DFT results

Task: estimate the HSE12s result for Fe3GaN in Cmcm, No. 63 (remark: doubtful: it relaxed to a cell whose proportions differ from the given one's by over 8%).
Answer: density of states within about 0.2 eV of the Fermi energy 0.221 states/eV per atom, spin polarisation near the Fermi level -7.01 % and maximum site-projected spin moment 3.431 μB

Task: estimate the r2SCAN-L result for AmO2 in P4_2/mnm, No. 136 (remark: doubtful).
Answer: density of states within about 0.2 eV of the Fermi energy 0.568 states/eV per atom and spin polarisation near the Fermi level 100 %

Q: What does optB86b-vdW give for LaCu5 in F-43m, No. 216 (at the lattice parameters of LaAg5)?
A: The density of states within about 0.2 eV of the Fermi energy is 0.743 states/eV per atom.

Task: estimate the LDA result for TaMo2S4 in C2/m, No. 12 (at the lattice parameters of VMo2S4).
Answer: density of states within about 0.2 eV of the Fermi energy 0.560 states/eV per atom

Task: estimate the LDA result for PtRu8 in I4/mmm, No. 139.
Answer: density of states within about 0.2 eV of the Fermi energy 1.058 states/eV per atom

Task: estimate the LDA result for B2 VRu in Pm-3m (at 8 GPa).
Answer: density of states within about 0.2 eV of the Fermi energy 1.584 states/eV per atom and ⟨vF⟩ 3.167 10⁵ m/s

Task: estimate the r2SCAN result for Ba2TiTaO6 in Fm-3m, No. 225 (at a pressure of 1.5 GPa).
Answer: density of states within about 0.2 eV of the Fermi energy 0.222 states/eV per atom

Q: What does r2SCAN give for BaMgAg2Al in I-4m2 (+0.5% uniaxial strain along [110])?
A: The density of states within about 0.2 eV of the Fermi energy is 0.535 states/eV per atom, the strain-induced change in total energy is 0.050 meV atom⁻¹ and the stress along the uniaxial loading direction (positive for tension) is 0.136 GPa.